Calculated properties

r2SCAN meta-GGA predicts that monoclinic SmInS3 [#11] has an electron-phonon coupling strength calculated with r2SCAN for 0.1 added electrons per atom of 1.00, an Allen-Dynes logarithmic average frequency ω_ln for n-type doping of 0.1 carriers per atom, calculated with r2SCAN of 14.3 meV, a r2SCAN-based critical temperature for superconductivity in anisotropic theory under n-type doping of 0.1 electrons per atom of 12.6 K and a r2SCAN superconducting transition temperature at a doping of 0.1 electrons per atom of 11.6 K.
r2SCAN meta-GGA predicts that orthorhombic SiS2 has an electron-phonon coupling strength calculated with r2SCAN for 0.1 added electrons per atom of 0.84, an Allen-Dynes logarithmic average frequency ω_ln for n-type doping of 0.1 carriers per atom, calculated with r2SCAN of 22.3 meV, a r2SCAN-based critical temperature for superconductivity in anisotropic theory under n-type doping of 0.1 electrons per atom of 19.7 K and a r2SCAN superconducting transition temperature at a doping of 0.1 electrons per atom of 13.2 K.
r2SCAN meta-GGA gives orthorhombic GeTe [#62] an electron-phonon coupling strength calculated with r2SCAN for 0.1 added electrons per atom of 0.64, an Allen-Dynes logarithmic average frequency ω_ln for n-type doping of 0.1 carriers per atom, calculated with r2SCAN of 8.1 meV, a r2SCAN-based critical temperature for superconductivity in anisotropic theory under n-type doping of 0.1 electrons per atom of 2.3 K and a r2SCAN superconducting transition temperature at a doping of 0.1 electrons per atom of 2.3 K. When GeTe (R3m) is measured, the superconducting temperature is 0.3 K (semiconductor).
r2SCAN meta-GGA gives trigonal Li2SrSiTe4 [#152] an electron-phonon coupling strength calculated with r2SCAN for 0.1 added electrons per atom of 2.39, an Allen-Dynes logarithmic average frequency ω_ln for n-type doping of 0.1 carriers per atom, calculated with r2SCAN of 4.0 meV, a r2SCAN-based critical temperature for superconductivity in anisotropic theory under n-type doping of 0.1 electrons per atom of 9.3 K and a r2SCAN superconducting transition temperature at a doping of 0.1 electrons per atom of 9.3 K.